First-principles data

rhombohedral Ti2Nb4Co7 (space group R3m, no. 160) by r2SCAN → lattice parameter a 4.840 Å, unit-cell edge length c 26.15 Å